r2SCAN gives triclinic STa₆ (P1̄, #2) a heat of formation of -0.32 eV atom⁻¹.
r2SCAN+rVV10 gives triclinic Bi₁₆Ca₁₆Mg₇Mo (P1, #1) a heat of formation of -0.82 eV atom⁻¹.
r2SCAN gives monoclinic Ca₂P₂Se₆ (P2₁/c, #14) a heat of formation of -1.06 eV atom⁻¹.
r2SCAN+rVV10 predicts that hexagonal InMo₃Te₃ (P6₃/m, #176) has a heat of formation of -0.28 eV atom⁻¹.
r2SCAN predicts that hexagonal ordered Ba₁.₅Sr₁.₅SbN (P6₃/mmc, #194) has a heat of formation of -1.10 eV atom⁻¹.
r2SCAN+U gives Cu3MgFe2O8 (C2/m) a heat of formation of -1.35 eV atom⁻¹.
r2SCAN predicts that Fe3Co (P63/mmc) has a heat of formation of 0.10 eV atom⁻¹.
r2SCAN+rVV10 gives orthorhombic GaMg₂N₄Sb (Pmn2₁, #31) a heat of formation of -0.61 eV atom⁻¹.